When monoclinic zirconium(IV) oxide (No. 14) is calculated with r²SCAN (remark: doubtful: it includes the strain energy of another functional's geometry), the energy relative to the fluorite phase is -56.35 meV/atom. We ran WC on monoclinic hafnium(IV) oxide (remark: doubtful: it includes the strain energy of another functional's geometry) and found that its energy relative to the fluorite phase is -69.45 meV/atom.